The (1 1 0) face of TiNb4Mo3 (P4/mmm) was studied in r2SCAN, where its γ_surf equals 2.41 J/m2. PrSi (Pnma) was studied in anisotropic Eliashberg theory in PBEsol, where its T_c (aniso. Eliashberg) equals 0.3 K. CeMgSbN (P4/nmm) was studied in the Bethe-Salpeter equation for an X-ray absorption spectrum (on r2SCAN's bands), where its BSE absorption cross-section at the first N K-edge peak equals 2.46 Mb. Within ensemble Monte Carlo (on r2SCAN's valleys corrected by HSE06), CaHg2Se2S (Cmc2_1) is found to have a (v_peak − v_d(2E_peak))/v_peak for electrons of 31 %, a peak electron drift velocity of 1.38 10⁷ cm/s, an electric field to reach 90% of the maximum electron drift velocity of 41 kV/cm, a longitudinal electron mobility (∥ E, Monte Carlo) of 320 cm²/(V s), a field strength at which the electron drift velocity v_d peaks of 53 kV/cm and an ensemble-averaged electron energy at a field strength of 100 kV/cm of 0.980 eV. Ti5Sn2C3 (R-3m) was studied in r2SCAN, where its bulk modulus K equals 161 GPa. Y2O2(O2) (C2/m) was studied in Boltzmann equation in r2SCAN, where its coherence fraction κ_C/(κ_P + κ_C) at 300 K from r2SCAN BTE calculations equals 1.12 %, its ratio of largest to smallest principal lattice thermal conductivity at 300 K from the phonon Boltzmann equation at the r²SCAN level equals 1.21, its lattice thermal conductivity along the least conductive direction at 300 K (BTE, r2SCAN) equals 15.47 W m-1 K-1, its r2SCAN BTE mode-averaged phonon linewidth normalized by frequency at 300 K equals 1.23 % and its r²SCAN-calculated mean κ_ph at 300 K equals 17.5 W m-1 K-1. Within r2SCAN, Sc2SiTe (R-3m) (remark: without scattering by electrons; metallic, and in good metals electrons carry most of the heat; the lattice part leaves out scattering by electrons, so may be too high) is found to have a Wiedemann–Franz estimate of κ_e at T = 300 K of 34.00 W m-1 K-1, a lattice thermal conductivity κ_a at 300 K from r2SCAN BTE calculations of 9.03 W m-1 K-1, a lattice contribution to the thermal conductivity along b at 300 K (Boltzmann transport, r2SCAN meta-GGA) of 9.03 W m-1 K-1, a κ_L along c at 300 K (r2SCAN-BTE) of 8.75 W m-1 K-1, an average lattice thermal conductivity κ_L at 300 K without isotope scattering (Boltzmann transport equation, r2SCAN) of 9.31 W m-1 K-1 and a largest principal value of the r2SCAN BTE lattice thermal conductivity tensor at 300 K of 9.03 W m-1 K-1. Within r2SCAN+U, MgNiP2O7 (C2) is found to have a maximum local magnetic moment of 1.74 μ_B, a magnetization of 0.00 T and an energy by which FM order is favored over the best competing order of -2 meV per magnetic atom.